Calculated properties

crystal; space group; case; method; remark; relative formation energy of C (most stable site = 0) under extreme Pd-rich conditions, at which a native defect forms at no energy cost [eV]; relative formation energy of C (most stable site = 0) under extreme Al-rich conditions, at which a native defect forms at no energy cost [eV]; ΔEf relative to the most stable C site (midpoint chemical potentials) [eV]
PdAl; P2_13; off-center C_Pd; r2SCAN meta-GGA; not checked against measurements; 1.96; 0.38; 1.17